formula, symmetry, method, calculated band gap [eV]
orthorhombic Rb2LiSb, #63, hybrid DFT (HSE06), 1.4
monoclinic SrBiO2(NO3), #8, hybrid DFT (HSE06), 3.3
monoclinic Zr2Mo4In3C3, #15, DFT (r2SCAN), 0.0
trigonal NaMnMoF6, #163, hybrid DFT (HSE06), 4.4